| Crystal | Symmetry | Method | Volumetric mass density [g/cm3] | E$_{hull}$ (compound itself excluded from the hull) [meV/atom] | E$_{coh}$ [eV atom⁻¹] |
|---|---|---|---|---|---|
| HgBe$_{3}$Te$_{4}$ | #215 | r2SCAN+rVV10 | 6.06 | 57 | 3.13 |